formula, space group, theory, remark, result
Nb4Pd, "C2/m, #12", r2SCAN meta-GGA, -, Im ε_inter at ħω = 0.5 eV 127; Im ε_inter at ħω = 0.75 eV 100; Im ε_inter at ħω = 1 eV 74; Im ε_inter at ħω = 1.25 eV 49; Im ε_inter at ħω = 1.5 eV 43; Im ε_inter at ħω = 2 eV 30
TiV4Fe5, "P4/mmm, #123", r2SCAN meta-GGA, -, zz component of the Ti electric-field-gradient tensor in its principal axis system -0.14 ×10²¹ V/m²; EFG asymmetry (Ti) 0.00; Ti quadrupolar coupling constant C_Q (absolute value) 0.806 MHz; position of the highest-frequency peak in the titanium NQR spectrum 0.173 MHz
Y5Ag4Au, "P4/mmm, #123", r2SCAN meta-GGA, -, Y 4d partial density of states at the Fermi level per eV per Y atom 0.73; Ag 4d partial density of states at the Fermi level per eV per Ag atom 0.054; Au 5d partial density of states at the Fermi level per eV per Au atom 0.070
Zr2CrPt, "P4/mmm, #123", r2SCAN meta-GGA, -, net spin moment 0.17 μB/atom
SrCa2SiO, "P4/mmm, #123", r2SCAN meta-GGA, -, perceptual lightness L* 65; CIELAB red-green coordinate a* 1; CIELAB b* -3; colour coordinate C* (CIELAB) 3
C7H6AgNO2, "Pna2_1, #33", r2SCAN+rVV10, -, effective mass of holes in the a direction 1.0 mₑ; effective hole mass along the crystallographic c axis 3.0 mₑ; hole effective mass along b 19 mₑ
Sr2ZnGe2O7, P-421m, r2SCAN meta-GGA, -, bulk modulus B_0 86 GPa
Pb(N3)Br, Pnma, r2SCAN meta-GGA, -, m_e*[001] 0.41 mₑ; m_e* along b 0.83 mₑ; m_e* along a 2.7 mₑ
Pd2Te3, Pmmn, r2SCAN+rVV10, -, effective mass of electrons in the layer plane 0.53 mₑ; electron DOS mass m_de 0.75 mₑ; effective density of states in the conduction band at room temperature 1.6e+19 per cm³; CB1–CB2 separation 0.00 eV; effective mass of a hole (m*_h) 0.50 mₑ; effective hole mass in the layer plane 0.42 mₑ
Y2Ga5, C2/m, r2SCAN meta-GGA, -, E_f -0.67 eV/atom
Sc4TeS2, "Cmcm, #63", r2SCAN meta-GGA, -, average Bader volume per Sc atom 13.4 Å^3; average Bader volume per Te atom 37.8 Å^3; average Bader volume per S atom 25.6 Å^3
C12H17NO4, "P-1, #2", r2SCAN+rVV10, -, zz component of the N electric-field-gradient tensor in its principal axis system -3.44 ×10²¹ V/m²; EFG asymmetry (N) 0.82; N quadrupolar coupling constant C_Q (absolute value) 1.70 MHz; position of the highest-frequency peak in the nitrogen NQR spectrum 1.62 MHz
CaNiRuO6, "C2, #5", r2SCAN+U, -, net spin moment 0.22 μB/atom
Ca4GaSnN2, Amm2, r2SCAN meta-GGA, -, closest Ca–N contact distance 2.36 angstrom; closest Ga–Sn contact distance 2.87 angstrom
TbAuIn, "P-62m, #189", r2SCAN meta-GGA, -, real part of the dielectric function at 633 nm 2.3; imaginary part of the dielectric function at 633 nm 22
Rb3Ag4Cl9, R-3m, r2SCAN+rVV10, "metallic, and in good metals electrons carry most of the heat", B/G ratio 3.67; v_l 3.37 km/s; sound velocity v_T (shear mode) 1.51 km/s; average sound velocity 1.70 km/s; characteristic Debye temperature Θ 170 K; amorphous limit of the lattice thermal conductivity 0.40 W m⁻¹ K⁻¹